WC run on CInYb3 (space group Pm-3m, #221), -1.5% uniaxial strain along [111] (remark: doubtful: differences from other cells or methods may come from unequal k-meshes, smearings or other settings) finished: DOS within ~0.2 eV of EF = 2.788 states/eV per atom
LAK run on Sc3RuIr2Ga3 (space group P-62m) (remark: doubtful) finished: DOS within ~0.2 eV of EF = 0.731 states/eV per atom
rev-vdW-DF2 run on CInMoTi (space group P63mc, #186) finished: DOS within ~0.2 eV of EF = 0.416 states/eV per atom
DFT (LDA) run on AgCu2H4Rb (space group F-43m, #216) finished: DOS within ~0.2 eV of EF = 0.086 states/eV per atom
DFT (r2SCAN) run on Cu2Ge5SiSr2 (space group Amm2, #38), on the lattice of Sr2Pd2SiGe5 finished: DOS within ~0.2 eV of EF = 0.204 states/eV per atom
DFT-PBEsol run on Ag2Pd5Te (space group I4mm, #107) finished: DOS within ~0.2 eV of EF = 0.483 states/eV per atom
hybrid DFT (HSE06) run on Cr2Ge2Sc (space group I4/mmm, #139) finished: DOS within ~0.2 eV of EF = 0.255 states/eV per atom, highest spin moment of any atom = 3.409 Bohr magnetons
DFT-PBEsol run on Au2PdY4Zn (space group R-3m, #166) finished: DOS within ~0.2 eV of EF = 0.607 states/eV per atom, shear modulus (VRH average) = 34.26 GPa, polycrystalline Young's modulus (Hill) = 91.19 GPa, elastic modulus C11 = 137.0 GPa, elastic modulus C12 = 69.88 GPa, elastic modulus C13 = 63.24 GPa
DFT-PBEsol run on CaScIrPt (space group Amm2), on the lattice of CaLaIrPt finished: DOS within ~0.2 eV of EF = 0.592 states/eV per atom, avg. Fermi velocity vF = 1.981 10⁵ m/s
DFT (LDA) run on indium bismuthide (InBi) (space group P4/nmm, #129), +1.6% biaxial strain in the (110) plane (remark: doubtful: the k-mesh, or the interpolation on it, may be too coarse) finished: DOS within ~0.2 eV of EF = 0.247 states/eV per atom, avg. Fermi velocity vF = 6.504 10⁵ m/s
optPBE-vdW run on Ag5La4Zn (space group Amm2, #38) finished: DOS within ~0.2 eV of EF = 0.884 states/eV per atom
optB88-vdW run on CuPdSrZn (space group R3m, #160) finished: DOS within ~0.2 eV of EF = 0.400 states/eV per atom, avg. Fermi velocity vF = 6.599 10⁵ m/s
DFT-PBEsol run on SnYZn (space group P63/mmc, #194), -0.5% biaxial strain in the (0001) plane finished: DOS within ~0.2 eV of EF = 0.448 states/eV per atom, avg. in-plane stress (+ = tension) = -0.707 GPa
r2SCAN+rVV10 run on Mo2WSe6 (space group C2/m) finished: DOS within ~0.2 eV of EF = 0.511 states/eV per atom
DFT (r2SCAN) run on CGaV3 (space group Pm-3m, #221) finished: DOS within ~0.2 eV of EF = 0.764 states/eV per atom, spin polarisation in the vicinity of the Fermi level = 21.98 %, highest spin moment of any atom = 0.829 Bohr magnetons
DFT-PBEsol run on Fe2NiPd3Pt2 (space group Amm2, #38), -4.5% uniaxial strain along [010], other dimensions held finished: DOS within ~0.2 eV of EF = 1.029 states/eV per atom, spin polarisation in the vicinity of the Fermi level = -30.92 %, highest spin moment of any atom = 2.831 Bohr magnetons, axial stress under uniaxial loading (tensile positive) = -21.68 GPa
DFT (LDA) run on MnNiY (space group Pmma, #51) finished: DOS within ~0.2 eV of EF = 1.211 states/eV per atom
PBEsol+SOC run on Co4Fe3Ge2 (space group P-3m1, #164) finished: DOS within ~0.2 eV of EF = 0.676 states/eV per atom, highest spin moment of any atom = 2.740 Bohr magnetons, largest orbital moment magnitude on any atom = 0.053 Bohr magnetons
HISS run on Au3Sb4Sr2Zr (space group P-4m2, #115) finished: DOS within ~0.2 eV of EF = 0.378 states/eV per atom
DFT-PBEsol run on AlFe6Ge (space group P-6m2, #187), spins alternating (0001) planes finished: DOS within ~0.2 eV of EF = 1.308 states/eV per atom, highest spin moment of any atom = 1.552 Bohr magnetons, energy relative to the ferromagnetically initialized state = 99.80 meV per Fe atom
LAK run on Ni2Pd3RuSi3 (space group Amm2, #38) finished: DOS within ~0.2 eV of EF = 0.453 states/eV per atom
r2SCAN-L run on AuCrPd3 (space group C2/c, #15), no spin finished: DOS within ~0.2 eV of EF = 1.071 states/eV per atom
mBEEF run on Al3Co2Pt (space group P4/mmm, #123) finished: DOS within ~0.2 eV of EF = 0.266 states/eV per atom
DFT-PBEsol run on Ag5AlPd (space group P1, #1), at 8 GPa finished: DOS within ~0.2 eV of EF = 0.294 states/eV per atom